Simulation summary

CsLiZrSe3 in Cmcm by DFT-r2SCAN => ΔEf -1.59 eV per atom
Cd3SnSe5 in C222, No. 21 by r2SCAN+rVV10 => atomic volume 28.5 Å³ per atom